Computed values

[DFT-PBEsol] ZnTe (zinc telluride) in P6422, at a pressure of 2 GPa: m_h* (harmonic average over directions) = 0.133 m0 [experiment: ZnTe (phase not stated) at ambient pressure: hole mass = 0.6 m_e (300 K, zincblende and wurtzite not distinguished)]
[r²SCAN-L] AsRuSe in P21, +1% (001) biaxial strain: E(ε) − E(0) = 3.222 meV atom⁻¹, average in-plane normal stress (+ tensile, − compressive) = 3.017 GPa
[rSCAN] B2CaO6Y in R-3 (remark: doubtful: the average over energy may be far from the value at the Fermi level itself, and can even change the other way): electronic DOS in a window of about ±0.2 eV centered on the Fermi energy = 0.711 states/eV per atom
[DFT-PBEsol] Hg2InLiS2Se2 in P-4, +2% (001) biaxial strain: volume per atom = 25.7 A^3/atom
[DFT-PBEsol] CaGeHg2 in Fm-3m (remark: without LO-TO splitting): highest phonon wavenumber at q = 0 (without LO–TO splitting) = 170 cm⁻¹
[DFT (r2SCAN)] Ru3OsTe4Se4 in C2/m, -0.75% uniaxial strain along [100]: volume per atom = 21.0 A^3/atom
[r²SCAN+rVV10] CuNbRu in I4mm: electronic DOS in a window of about ±0.2 eV centered on the Fermi energy = 0.637 states/eV per atom, ⟨v_F⟩ = 2.075 10⁵ m/s
[DFT-PBEsol] BiCsGeI6 in P-31m: CBM effective mass = 0.83 m0